Q: What does RPBE//rev-vdW-DF2 give for the reaction Mo(CH2CHCCH2)* → Mo* + CH2CHCCH2* on Mo(110) (remark: this method puts whole depositions too far uphill; a bond is so stretched that an adsorbate may be little more than its pieces)?
A: The reaction energy at infinite separation of the adsorbed species is -0.44 eV.

Task: estimate the rev-vdW-DF2 result for conversion of the ring substituent C(CH)(CH2) to C(C)(CH2) in adsorbed cyclo[C(C(CH)(CH2))CCHC(CH2)CHCH], with release of H* onto Ru(10-15) (remark: not checked against measurements).
Answer: reaction energy at infinite separation of the adsorbed species -0.20 eV